First-principles data

C12H18O7 (No. 2)
functional: r²SCAN + spin-orbit coupling
spin-orbit-induced spin splitting in the valence band: 0.00 meV
VB spin-splitting coefficient α: 0.00 eV Å
spin splitting ΔCB: 0.00 meV
conduction-band spin-splitting coefficient α: 0.00 eV Å

Rb2LiRhCl6 (No. 164)
functional: r²SCAN + spin-orbit coupling
spin-orbit-induced spin splitting in the valence band: 0.00 meV
VB spin-splitting coefficient α: 0.00 eV Å
spin splitting ΔCB: 0.00 meV
conduction-band spin-splitting coefficient α: 0.00 eV Å

C6H3ClN2O5 (No. 4)
functional: r²SCAN + spin-orbit coupling
spin-orbit-induced spin splitting in the valence band: 0.00 meV
spin splitting ΔCB: 0.00 meV

Pb5Ga3F19 (I4cm)
functional: r²SCAN + spin-orbit coupling
spin-orbit-induced spin splitting in the valence band: 0.00 meV
spin splitting ΔCB: 18 meV

argyrodite Cu8SiSe6 (No. 31)
functional: r²SCAN + spin-orbit coupling
spin-orbit-induced spin splitting in the valence band: 0.00 meV
VB spin-splitting coefficient α: 0.19 eV Å
spin splitting ΔCB: 0.00 meV
conduction-band spin-splitting coefficient α: 0.10 eV Å

AgMgAlCl6 (P-31c)
functional: r²SCAN + spin-orbit coupling
spin-orbit-induced spin splitting in the valence band: 0.00 meV
VB spin-splitting coefficient α: 0.00 eV Å
spin splitting ΔCB: 0.00 meV
conduction-band spin-splitting coefficient α: 0.00 eV Å

calcium fluoride (No. 136)
functional: r²SCAN + spin-orbit coupling
spin-orbit-induced spin splitting in the valence band: 0.00 meV
VB spin-splitting coefficient α: 0.00 eV Å
spin splitting ΔCB: 0.00 meV
conduction-band spin-splitting coefficient α: 0.00 eV Å

AgGe2O2(AsO4) (No. 15)
functional: r²SCAN + spin-orbit coupling
spin-orbit-induced spin splitting in the valence band: 0.00 meV
VB spin-splitting coefficient α: 0.00 eV Å
spin splitting ΔCB: 0.00 meV
conduction-band spin-splitting coefficient α: 0.00 eV Å

LiBaBO3 (No. 14)
functional: r²SCAN + spin-orbit coupling
spin-orbit-induced spin splitting in the valence band: 0.00 meV
VB spin-splitting coefficient α: 0.00 eV Å
spin splitting ΔCB: 0.00 meV
conduction-band spin-splitting coefficient α: 0.00 eV Å

C4H6O3S2 (No. 14)
functional: r²SCAN + spin-orbit coupling
spin-orbit-induced spin splitting in the valence band: 0.00 meV
VB spin-splitting coefficient α: 0.00 eV Å
spin splitting ΔCB: 0.00 meV
conduction-band spin-splitting coefficient α: 0.00 eV Å

C4H4CdCl2N6 (No. 15)
functional: r²SCAN + spin-orbit coupling
spin-orbit-induced spin splitting in the valence band: 0.00 meV
VB spin-splitting coefficient α: 0.00 eV Å
spin splitting ΔCB: 0.00 meV
conduction-band spin-splitting coefficient α: 0.00 eV Å

C14H8F6N2 (No. 14)
functional: r²SCAN + spin-orbit coupling
spin-orbit-induced spin splitting in the valence band: 0.00 meV
VB spin-splitting coefficient α: 0.00 eV Å
spin splitting ΔCB: 0.00 meV
conduction-band spin-splitting coefficient α: 0.00 eV Å

CsK2As (No. 225)
functional: r²SCAN + spin-orbit coupling
spin-orbit-induced spin splitting in the valence band: 0.00 meV
VB spin-splitting coefficient α: 0.00 eV Å
spin splitting ΔCB: 0.00 meV
conduction-band spin-splitting coefficient α: 0.00 eV Å

Zr2OS3 (No. 12)
functional: r²SCAN + spin-orbit coupling
spin-orbit-induced spin splitting in the valence band: 0.00 meV
VB spin-splitting coefficient α: 0.00 eV Å
spin splitting ΔCB: 0.00 meV
conduction-band spin-splitting coefficient α: 0.00 eV Å

TlYP2S6 (P21)
functional: r²SCAN + spin-orbit coupling
spin-orbit-induced spin splitting in the valence band: 0.00 meV
VB spin-splitting coefficient α: 0.06 eV Å
spin splitting ΔCB: 0.00 meV

RbCrO3Cl (P21/c)
functional: r²SCAN + spin-orbit coupling
spin-orbit-induced spin splitting in the valence band: 0.00 meV
VB spin-splitting coefficient α: 0.00 eV Å
spin splitting ΔCB: 0.00 meV
conduction-band spin-splitting coefficient α: 0.00 eV Å

C8H5N5 (No. 2)
functional: r²SCAN + spin-orbit coupling
spin-orbit-induced spin splitting in the valence band: 0.00 meV
VB spin-splitting coefficient α: 0.00 eV Å
spin splitting ΔCB: 0.00 meV
conduction-band spin-splitting coefficient α: 0.00 eV Å

Li3CrO4Cl (No. 129)
functional: r²SCAN + spin-orbit coupling
spin-orbit-induced spin splitting in the valence band: 0.00 meV
VB spin-splitting coefficient α: 0.00 eV Å
spin splitting ΔCB: 0.00 meV
conduction-band spin-splitting coefficient α: 0.00 eV Å

CsAg3Se2 (No. 12)
functional: r²SCAN + spin-orbit coupling
spin-orbit-induced spin splitting in the valence band: 0.00 meV
VB spin-splitting coefficient α: 0.00 eV Å
spin splitting ΔCB: 0.00 meV
conduction-band spin-splitting coefficient α: 0.00 eV Å

C6H14Cl4N2Pd (No. 2)
functional: r²SCAN + spin-orbit coupling
spin-orbit-induced spin splitting in the valence band: 0.00 meV
VB spin-splitting coefficient α: 0.00 eV Å
spin splitting ΔCB: 0.00 meV
conduction-band spin-splitting coefficient α: 0.00 eV Å

Cs2HgSeBr6 (No. 139)
functional: r²SCAN + spin-orbit coupling
spin-orbit-induced spin splitting in the valence band: 0.00 meV
VB spin-splitting coefficient α: 0.00 eV Å
spin splitting ΔCB: 0.00 meV
conduction-band spin-splitting coefficient α: 0.00 eV Å

C9H13ClNO2P (P-1)
functional: r²SCAN + spin-orbit coupling
spin-orbit-induced spin splitting in the valence band: 0.00 meV
VB spin-splitting coefficient α: 0.00 eV Å
spin splitting ΔCB: 0.00 meV
conduction-band spin-splitting coefficient α: 0.00 eV Å

Ca4Ti3SnSi4O20 (No. 2)
functional: r²SCAN + spin-orbit coupling
spin-orbit-induced spin splitting in the valence band: 0.00 meV
VB spin-splitting coefficient α: 0.00 eV Å
spin splitting ΔCB: 0.00 meV
conduction-band spin-splitting coefficient α: 0.00 eV Å

NaNbTe2 (No. 194)
functional: r²SCAN + spin-orbit coupling
spin-orbit-induced spin splitting in the valence band: 0.00 meV
VB spin-splitting coefficient α: 0.00 eV Å
spin splitting ΔCB: 0.00 meV
conduction-band spin-splitting coefficient α: 0.00 eV Å

NaPbVO4 (P21/m)
functional: r²SCAN + spin-orbit coupling
spin-orbit-induced spin splitting in the valence band: 0.00 meV
VB spin-splitting coefficient α: 0.00 eV Å
spin splitting ΔCB: 0.00 meV
conduction-band spin-splitting coefficient α: 0.00 eV Å

potassium silicide (No. 218)
functional: r²SCAN + spin-orbit coupling
spin-orbit-induced spin splitting in the valence band: 0.00 meV
spin splitting ΔCB: 0.00 meV

NaAuCl6 (No. 12)
functional: r²SCAN + spin-orbit coupling
spin-orbit-induced spin splitting in the valence band: 0.00 meV
VB spin-splitting coefficient α: 0.00 eV Å
spin splitting ΔCB: 0.00 meV
conduction-band spin-splitting coefficient α: 0.00 eV Å

BaSr2AlO4F (I4/mcm)
functional: r²SCAN + spin-orbit coupling
spin-orbit-induced spin splitting in the valence band: 0.00 meV
VB spin-splitting coefficient α: 0.00 eV Å
spin splitting ΔCB: 0.00 meV
conduction-band spin-splitting coefficient α: 0.00 eV Å

Na5AgO4 (No. 12)
functional: r²SCAN + spin-orbit coupling
spin-orbit-induced spin splitting in the valence band: 0.00 meV
VB spin-splitting coefficient α: 0.00 eV Å
spin splitting ΔCB: 0.00 meV
conduction-band spin-splitting coefficient α: 0.00 eV Å

C2H10Br2N4OS2 (No. 13)
functional: r²SCAN + spin-orbit coupling
spin-orbit-induced spin splitting in the valence band: 0.00 meV
VB spin-splitting coefficient α: 0.00 eV Å
spin splitting ΔCB: 0.00 meV
conduction-band spin-splitting coefficient α: 0.00 eV Å

NaTlTeCl6 (No. 163)
functional: r²SCAN + spin-orbit coupling
spin-orbit-induced spin splitting in the valence band: 0.00 meV
VB spin-splitting coefficient α: 0.00 eV Å
spin splitting ΔCB: 0.00 meV
conduction-band spin-splitting coefficient α: 0.00 eV Å

Na2Hg(CO3)2 (No. 148)
functional: r²SCAN + spin-orbit coupling
spin-orbit-induced spin splitting in the valence band: 0.00 meV
VB spin-splitting coefficient α: 0.00 eV Å
spin splitting ΔCB: 0.00 meV
conduction-band spin-splitting coefficient α: 0.00 eV Å